DFT results

| formula | case | theory | remark | result |
|---|---|---|---|---|
| isolated slab with 5 metal-atom layers built from bulk P21/c Hf0.5Zr0.5O2 in the (-111) orientation | Hf and Zr ordered in alternating planes, 2 × (O → NH) per face per 44 Å² surface cell | LDA on r2SCAN+rVV10 geometries | not checked against measurements | surface formation energy (mean of both faces, relative to the crystal and free NH3 and H2O at 0 K) 2.0 J/m2; energy above the monoclinic bulk (space group P21/c), with NH3 and H2O referenced to the free molecules at 0 K 546.4 meV per cation; E_sub per O replaced by NH (referenced to the clean slab, NH3 consumed, H2O formed, negative if favored) 0.891 eV |
| a free-standing (100) film of 6 cation layers cut from antipolar orthorhombic (Pbca) HfO2 | indexed on a 10.0 × 5.2 × 5.0 Å cell, with 1 × (O replaced by 2 F) on each face per 26 Å² cell | r2SCAN on r2SCAN+rVV10 geometries | not checked against measurements | surface formation energy (mean of both faces, relative to the crystal and free HF and H2O at 0 K) 0.5 J/m2; energy above the monoclinic bulk (space group P21/c), with HF and H2O referenced to the free molecules at 0 K 169.0 meV per cation; bulk energy of the parent phase with respect to monoclinic P21/c bulk 44.1 meV per cation; reaction energy ΔEr of the pristine film with HF, releasing H2O, per O replaced by 2 F (negative if favourable) -2.717 eV; magnitude of the vacuum-level step across the film 0.00 eV |
| substrate-free ZrO2 film with a thickness of 8 cation layers, cut parallel to the (110) plane of the polar Pca21 crystal | polar c direction, ε∥ = -1.5% (biaxial), both faces bare | one-shot HSE06 on r2SCAN+rVV10 orbitals and geometries | not checked against measurements | surface formation energy (mean of both faces, relative to the equally strained crystal) 1.6 J/m2; excess energy over the strain-free bulk monoclinic polymorph (P21/c) 531.8 meV per cation; energy of the equally strained parent crystal relative to the unstrained bulk monoclinic (P21/c) phase 81.1 meV per cation |